DFT results

HfSc3Mg2 [P4/mmm, No. 123] / DFT (r2SCAN) / elastic constant C33: 75.88 GPa / elastic constant C44: 61.70 GPa / longitudinal speed of sound in a polycrystal: 5.031 km/s / transverse speed of sound in a polycrystal: 2.962 km/s / elastic Debye temperature: 341.6 K
Cd2GeSiP4 [I-4] / DFT (PBEsol) / elastic constant C33: 103.3 GPa / elastic constant C44: 51.78 GPa / Poisson's ratio (Hill average): 0.288 / longitudinal speed of sound in a polycrystal: 5.469 km/s / transverse speed of sound in a polycrystal: 2.986 km/s / elastic Debye temperature: 356.2 K
InHf4C2Sb [P-6m2, No. 187] / DFT (PBEsol) / elastic constant C33: 261.3 GPa / elastic constant C44: 99.85 GPa / Poisson's ratio (Hill average): 0.259 / longitudinal speed of sound in a polycrystal: 4.659 km/s / transverse speed of sound in a polycrystal: 2.656 km/s / elastic Debye temperature: 341.3 K
MoTa4 [I4/m, No. 87] / DFT (PBEsol) / elastic constant C33: 315.1 GPa / elastic constant C44: 67.98 GPa / Poisson's ratio (Hill average): 0.352 / longitudinal speed of sound in a polycrystal: 4.452 km/s / transverse speed of sound in a polycrystal: 2.129 km/s / elastic Debye temperature: 276.4 K
CuPdBa2P2 [P-6m2, No. 187] / DFT (PBEsol) / elastic constant C33: 112.2 GPa / elastic constant C44: 36.59 GPa / Poisson's ratio (Hill average): 0.285 / longitudinal speed of sound in a polycrystal: 4.429 km/s / transverse speed of sound in a polycrystal: 2.428 km/s / elastic Debye temperature: 282.2 K
SnSc6Mg [P-6m2, No. 187] / DFT (PBEsol) / elastic constant C33: 115.6 GPa / elastic constant C44: 41.92 GPa / highest zone-centre vibration of the computed cell: 252.2 cm⁻¹ / Poisson's ratio (Hill average): 0.247 / longitudinal speed of sound in a polycrystal: 5.426 km/s / transverse speed of sound in a polycrystal: 3.143 km/s
WFe5Si4 [P4/mmm, No. 123] / DFT (PBEsol) / elastic constant C33: 474.2 GPa / elastic constant C44: 144.6 GPa / Poisson's ratio (Hill average): 0.272 / longitudinal speed of sound in a polycrystal: 7.267 km/s / transverse speed of sound in a polycrystal: 4.068 km/s / elastic Debye temperature: 612.3 K
SnTi6Sb2 [P-62m, No. 189] / DFT (PBEsol) / elastic constant C33: 145.0 GPa / elastic constant C44: 52.53 GPa / Poisson's ratio (Hill average): 0.355 / longitudinal speed of sound in a polycrystal: 5.186 km/s / transverse speed of sound in a polycrystal: 2.456 km/s / elastic Debye temperature: 311.2 K
InPd6Y2 [P-3m1, No. 164] / DFT (PBEsol) / elastic constant C33: 152.7 GPa / elastic constant C44: 8.35 GPa / Poisson's ratio (Hill average): 0.419
NiTiSc [P-62m, No. 189] / DFT (PBEsol) / elastic constant C33: 173.7 GPa / elastic constant C44: 56.96 GPa / Poisson's ratio (Hill average): 0.379 / longitudinal speed of sound in a polycrystal: 5.539 km/s / transverse speed of sound in a polycrystal: 2.446 km/s / elastic Debye temperature: 324.1 K
Sc6YLa [P-6m2, No. 187] / DFT (PBEsol) / elastic constant C33: 96.61 GPa / elastic constant C44: 23.95 GPa / Poisson's ratio (Hill average): 0.274
Ru3NbTi2 [P4/mmm, No. 123] / hybrid DFT (HSE06) / elastic constant C33: 406.0 GPa / elastic constant C44: 95.85 GPa / Poisson's ratio (Hill average): 0.314